Compound & Space group & Method & Remark & Elastic Debye temperature [K] \\
\hline
Ba-La-Co compound BaLa$_2$Co & P$\bar{3}$m1 & PBEsol & - & 133.6 \\
Ta-Ti-Tl compound TaTi$_4$Tl$_3$ & Cmmm & PET-OMat-S (machine-learned potential) & - & 239.4 \\
titanium vanadium nitride (TiVN) & P3m1 & r2SCAN & - & 708.2 \\
InTlYRbI$_6$ & R3 & PET-MAD-S 1.6 (machine-learned potential) & - & 58.49 \\
Ni2In3Sn & Pn-3m & HSE06 & - & 293.2 \\
cesium lutetium bromide (CsLu$_2$Br$_7$) & Cmmm & PBEsol & - & 178.2 \\
ordered Ba$_{0.5}$Sr$_{0.5}$Au$_2$ & Immm & PBEsol & - & 152.1 \\
ordered Sc$_{0.75}$Al$_{0.25}$N & P$\bar{4}$3m & PET-OMat-S (machine-learned potential) & - & 564.6 \\
cadmium manganese niobium oxide (Cd$_2$MnNbO$_6$) & C2 & MACE-MPA-0 (machine-learned potential) & not the ground state & 412.7 \\
zirconium gallium selenide (Zr$_3$GaSe) & Cmcm & MACE-MPA-0 (machine-learned potential) & doubtful: it relaxed to a cell whose proportions differ from the given one's by over 8% & 302.2 \\
titanium nickel silicide (Ti$_3$Ni$_2$Si$_4$) & C2/m & PBEsol & - & 544.9 \\
Ag2HgSeI2 & Cmc21 & r2SCAN & - & 100.7 \\
hafnium tantalum antimonide (HfTa$_4$Sb$_4$) & I4/m & PET-MAD-S 1.6 (machine-learned potential) & - & 267.9 \\
La$_2$AsTe & Pmmn & HSE06 & - & 248.4 \\
Zr2PdSi2 & Immm & PBEsol & - & 489.9 \\
ordered Sn$_{0.5}$Si$_{0.5}$Pb$_2$ & Cm & SevenNet-l3i5 (machine-learned potential) & doubtful: it relaxed to a cell whose proportions differ from the given one's by over 8% & 74.23 \\
Hf-Fe-Al compound Hf$_5$Fe$_4$Al & P4/mmm & PBEsol & - & 300.8 \\
Y-Sc-Al compound YSc$_2$Al & P4mm & PBEsol & - & 341.3 \\
ZrSi$_2$O$_6$ & C2/c & PBEsol & - & 550.7 \\
In2Al3P3S3 & Pmm2 & r2SCAN & - & 332.2 \\
K$_2$TeIBr$_3$ & Fmm2 & HSE06 & - & 109.9 \\
lanthanum silver oxide (La$_2$Ag$_2$O$_5$) & C2/m & PBEsol & - & 324.8 \\
magnesium iridium phosphide (MgIrP) & P2$_1$/c & PBEsol & - & 354.1 \\
K2TlAgH4 & Imm2 & PET-MAD-S 1.6 (machine-learned potential) & - & 243.2 \\
V3C2 & P4/mbm & PBEsol & - & 864.7 \\
Ra$_2$TeH$_2$ & I4/mmm & PBEsol & - & 169.8 \\
titanium tantalum phosphide (Ti$_2$TaP) & Cmcm & r2SCAN & - & 454.8 \\
TaTi2Mo5 & P42/mmc & PBEsol & - & 329.2 \\
Pd4Ni & I4/mmm & PBEsol & - & 342.1 \\
Sc$_3$As$_2$Se & Immm & PBEsol & - & 421.2 \\
CdSiSbAs & I2$_1$2$_1$2$_1$ & r2SCAN & - & 261.8 \\
SrNiZnGe2 & F222 & PBEsol & - & 317.2 \\